Computed values

When CrVO₄ in No. 13 is calculated with r2SCAN+U, the calculated band gap is 1.08 eV. In the lab, CrVO4 (phase II) shows a band gap of 2.6 eV. When K₂ZnMo₂O₈ in No. 81 (gap: G0W0) is calculated with G0W0 from r2SCAN, the calculated minimum direct G0W0 band gap without excitonic effects is 6.80 eV. We ran r²SCAN on YBi₃O₆ in No. 206 and found that its shear elastic modulus is 15 GPa and its E is 45 GPa. We ran r2SCAN+D3 on TiTeCl₃F₅ in No. 8 and found that its shear elastic modulus is 9 GPa and its E is 23 GPa. We ran optB86b-vdW on Li₂YCu₂Te₄ in No. 164 and found that its calculated density is 5.68 g/cm3, its E_hull (compound itself excluded from the hull) is 29 meV/atom and its DOS at the Fermi level is 0.38 per eV per atom. We ran vdW-DF-cx on BiGeSbO6 in P312 and found that its atomic volume is 12.8 Å3/atom. We ran r²SCAN on SrHf₁₅O₃₁ in No. 1 and found that its calculated density is 9.59 g/cm3, its E_hull (compound itself excluded from the hull) is 69 meV/atom and its atomization energy per atom is 7.66 eV/atom. When ZnAl₅As₆ in No. 157 is calculated with r²SCAN, the calculated density is 3.94 g/cm3, the E_hull (compound itself excluded from the hull) is 58 meV/atom, the atomization energy per atom is 3.55 eV/atom and the DOS at the Fermi level is 0.28 per eV per atom.